{"formula": "monoclinic ZrO2", "case": "vacancy–Nb defect pair (V_O–Nb_Zr), charge -2, spin 1/2, on the O site with 4 Zr at a mean 2.21 Å, about C1 symmetry, nucleus: Zr with 6 O at 2.11 to 2.24 Å, 3.12 Å from the atom with the most spin", "xc": "r2SCAN on HSE06 geometries", "remark": "hardly checked against measurements for such a metal; the isotropic part is numerically unsure by about 3 MHz; the isotropic part lacks core polarization; in a test radical the isotropic part was over 25% off the all-electron value", "⁹¹Zr isotropic hyperfine coupling constant [MHz]": -11.3}
{"formula": "surface step Ti(C6H6)2* → Ti(C6H6)* + C6H6* on Si-terminated C54-TiSi2(111) with a preadsorbed CH3 coverage of 7.7 nm⁻²", "case": "A = 1.82 nm²", "xc": "optB88-vdW//rev-vdW-DF2", "remark": "the same calculation in rev-vdW-DF2 missed its lab check on clean surfaces' barriers; the surface itself rearranges", "barrier height from the adsorbed reactant to the transition state [eV]": 1.78, "transition-state energy relative to the gas-phase reactant [eV]": 1.04}
{"formula": "pristine (1-102) face of the α polymorph of Al2O3", "case": "ordered monolayer of the phosphonic acid C18H39O3P (R-PO(OH)2 → RPO3H* + H*, R = octadecyl, H* on a surface anion), 1-molecule cell, 4.11 molecules/nm²", "xc": "r2SCAN+rVV10 on rev-vdW-DF2 geometries", "remark": "not checked against measurements", "grafting energy per molecule from the vapour onto the ungrafted surface (favourable when negative) [eV]": -5.87}
{"formula": "bare rutile TiO2(110)", "case": "ordered monolayer of the carboxylic acid C12H25NO2 (R-COOH → RCOO* + H*, R = 11-aminoundecyl, H* on a surface anion), 2-molecule cell, 3.49 molecules/nm²", "xc": "r2SCAN+rVV10 on rev-vdW-DF2 geometries", "remark": "this kind of calculation missed its lab check; sensitive to the slab's thickness; such changes were mostly too negative; protons moved, so the layer isn't quite the equation's product", "work function change upon coating (vacuum level shift, no band bending) [eV]": -2.54}
{"formula": "XeF2 adsorbed on Si(111), with one Cl on each top Si atom", "case": "coverage 0.87 per nm², intact", "xc": "r2SCAN+rVV10", "remark": "at best metastable, as a reacted form is lower in r2SCAN+rVV10", "d_min(Xe_ads···Cl_surf), nonbonded [Å]": 3.73, "maximum change in Xe–F bond length upon adsorption [Å]": 0.003}
{"formula": "h-BN", "case": "N–Be defect pair (N_B–Be_B), using measured cell parameters, net charge -1", "xc": "r2SCAN meta-GGA", "remark": "such values missed their lab check", "initial-state ΔBE(N 1s) vs. defect-free crystal (single atom at r = 3.1 Å from defect center) [eV]": -0.94}
{"formula": "amorphous mixed oxide of indium, gallium and zinc in the atomic proportions 2:3:1", "case": "O atom (bonded to 2 In and 1 Ga; 3.28 Å from the defect) at interstitial H (charge -1; as a hydroxyl; nearest metals Zn at 2.3 Å, Ga at 2.5 Å, In at 2.7 Å, In at 3.0 Å and Ga at 3.1 Å)", "xc": "HSE06 on r2SCAN geometries", "remark": "such values missed their lab check; a learned potential made the glass; it may ionize in a larger cell; metals trap two of the electrons, and in HSE06 such forms are almost never as stable as charge +1; includes a lasting rearrangement of the glass", "nuclear quadrupole coupling constant C_Q of ¹⁷O [MHz]": 5.42}
{"formula": "a-SiO2 surface at a coverage of 4.1 OH/nm²", "case": "band of the O-H stretch of weakly hydrogen-bonded OH bonded to Si (2 modes per cell) at the reacting site before the step O-H* + O-MoOCl3* → (O)2MoOCl2* + HCl (earlier: MoOCl4 binds at O-H and loses Cl as HCl), simulation cell of 1.5 nm²", "xc": "r2SCAN+rVV10", "remark": "one small patch, and a learned potential made the glass", "mean length of the bonds involved in the stretch [Å]": 0.965, "Cartesian spring constant between the bonded atoms along the internuclear axis [eV/Å²]": 47.8, "hydrogen-bond length from H to Cl or O [Å]": 2.42}
{"formula": "breakup of surface-bound Ru(CO)4 into adsorbed Ru(CO)3 and CO fragments on the (0001) face of ruthenium already carrying 7.9 NH per square nanometer", "case": "A = 1.02 nm²", "xc": "RPBE//rev-vdW-DF2", "remark": "a ligand is bound by another atom than usual; the layer rearranges into a higher form than its reference, and a lower one may exist; the top lies below the separated reactants or products", "barrier height from the adsorbed reactant to the transition state [eV]": -0.29}
{"formula": "isolated Al adatom on Al(111) with in-surface Bi at a concentration of 1/4 ML", "xc": "r2SCAN+rVV10", "remark": "this method missed its lab check on metal adatoms; the added element's arrangement is assumed; one such structure, met by chance", "adsorption energy of the atom from vacuum, after it has incorporated into or reconstructed the surface [eV]": -4.032}
{"formula": "gas-phase protolysis Ta((CH3)3CN)(N(CH3)2)3 + (CH3)2NNH2 → Ta(CH3N(CH3)NH)((CH3)3CN)(N(CH3)2)2 + HN(CH3)2", "xc": "ωB97M-V//ωB97X-D3(BJ)", "remark": "this method missed its lab check on transition metals' reaction enthalpies", "heat of reaction ΔH at 298 K [kJ mol⁻¹]": -37.6, "ΔG_rxn (100 °C, 1 bar) [kJ mol⁻¹]": -30.6, "ΔG_rxn (200 °C, 1 bar) [kJ mol⁻¹]": -29.0, "ΔG_rxn (300 °C, 1 bar) [kJ mol⁻¹]": -27.6, "ΔG_rxn (400 °C, 1 bar) [kJ mol⁻¹]": -26.2}
{"formula": "a shorted capacitor of wurtzite Al0.67Sc0.33N (0001) between Pt(111) electrodes", "case": "8 cation planes thick, ordered alloy with zigzag chains of the rarer cation, fcc Pt strained to fit the film, abrupt single-domain model, polarized from bottom to top, with one added H atom in the top electrode, one per 55 Å², neutral cell", "xc": "PBEsol with a finer k-mesh on r2SCAN+rVV10 geometries", "remark": "not checked against measurements", "added-H formation energy with H2 at 0 K as reference, no corrections [eV]": 0.00}